First-principles data

1. high-temperature clinoenstatite (MgSiO3) in C2/c: GGA-PBE (remark: doubtful) mh* (harmonic average over directions) 2.801 mₑ